## SrNiSb in P63/mmc
r²SCAN results
net spin moment: 0.09 μB/atom

## ScCoAl4Si in P4/mmm
PBEsol results
net spin moment: 0.00 μB/atom

## CdBiO2Br in I4mm, no. 107
r²SCAN+D3 results
net spin moment: 0.00 μB/atom

## GaSb in I-4m2
r²SCAN+rVV10 results
net spin moment: 0.00 μB/atom

## ZnSn(BO3)2 in R-3
r²SCAN results
net spin moment: 0.00 μB/atom

## Hg3AgTe3I in Cm, no. 8
r²SCAN results
net spin moment: 0.00 μB/atom

## Li3H2F in P-3m1, no. 164
r²SCAN results
net spin moment: 0.00 μB/atom

## PbGeBr2Cl2 in Pm, no. 6
optB86b-vdW results
net spin moment: 0.00 μB/atom

## ScTeCl in P4_2/mmc, no. 131
r²SCAN+rVV10 results
net spin moment: 0.00 μB/atom

## Rb3GeO3 in C2/m, no. 12
r²SCAN results
net spin moment: 0.00 μB/atom

## Ru6Sc2C in Fm-3m, no. 225
LDA results
net spin moment: 0.00 μB/atom

## LaPb2NaSe4 in I4/mmm, no. 139
HSE06 results
net spin moment: 0.00 μB/atom

## K2SeBr6 in P4/mnc, no. 128
r²SCAN+rVV10 results
net spin moment: 0.00 μB/atom

## GaBr2O6Cl in P2_1, no. 4
r²SCAN results
net spin moment: 0.00 μB/atom

## HgPO3Br in P2_1, no. 4
r²SCAN+rVV10 results
net spin moment: 0.00 μB/atom

## Ga2CaN2 in P6_3/mmc, no. 194
r²SCAN results
net spin moment: 0.00 μB/atom